crystal & symmetry & functional & electronic band gap at the r2SCAN level without SOC [eV] \\
\hline
triclinic Cs2Sn2Se3 & P-1, no. 2 & r2SCAN & 1.53 \\
trigonal Cs2NaAlBr6 & P-3m1, no. 164 & r2SCAN & 3.87 \\
tetragonal CsNaMg2P2 & P4mm, no. 99 & r2SCAN & 1.60 \\
orthorhombic GeB3 & Imma, no. 74 & r2SCAN & 1.87 \\
triclinic C23H16 & P-1, no. 2 & r2SCAN & 2.84 \\
perovskite LaYO3 & - & r2SCAN & 4.97 \\
orthorhombic PbZrO3 & Imma, no. 74 & r2SCAN & 2.56 \\
monoclinic Be2GeCl6 & C2/c, no. 15 & r2SCAN & 3.66 \\
orthorhombic Na2AgBr3 & Immm, no. 71 & r2SCAN & 2.80 \\
orthorhombic Ga5P3Te2S & Pmm2, no. 25 & r2SCAN & 1.17 \\
triclinic PtS6Br2 & P-1, no. 2 & r2SCAN & 1.58 \\
monoclinic Hg3ZrS2Cl6 & P2_1/c, no. 14 & r2SCAN & 3.13 \\
orthorhombic Ca3AlN3 & Cmce, no. 64 & r2SCAN & 2.49 \\
rhombohedral CsAg2F6 & R-3, no. 148 & r2SCAN & 0.69 \\
orthorhombic Ca3TaN3 & Cmcm, no. 63 & r2SCAN & 0.97 \\
trigonal Rb2NaGaCl6 & P-3m1, no. 164 & r2SCAN & 3.87 \\
triclinic C14H11NO & P-1, no. 2 & r2SCAN & 3.04 \\
monoclinic C6H5O3N & P2_1/m, no. 11 & r2SCAN & 2.84 \\
monoclinic LiTl3Cl6 & P2_1/c, no. 14 & r2SCAN & 1.88 \\
monoclinic Au(NO2)(NO3)4 & P2_1/c, no. 14 & r2SCAN & 2.37 \\
tetragonal Cs2SrSnO4 & I-4, no. 82 & r2SCAN & 3.28 \\
titanite-type CaSi2O5 & - & r2SCAN & 5.84 \\
alpha-Hg2MoO4 & - & r2SCAN & 1.91 \\
monoclinic C14H10ClN3Pt & C2/c, no. 15 & r2SCAN & 2.03 \\
orthorhombic BiZn2O2(PO4) & Pnma, no. 62 & r2SCAN & 3.41 \\
RaCa2(CO3)2F2 & Cmcm & r2SCAN & 5.48 \\
SrAl2Si2O8 & P-3c1 & r2SCAN & 5.43 \\
Ra2CeS4 & Pbam & r2SCAN & 1.41 \\
monoclinic KPbVO5 & C2/c, no. 15 & r2SCAN & 1.77 \\
trigonal Ba2SrO3 & P-3m1, no. 164 & r2SCAN & 2.77 \\
AgIn(SeO4)2 & R-3 & r2SCAN & 2.43 \\
trigonal CaAg2Se2 & P-3m1, no. 164 & r2SCAN & 1.04 \\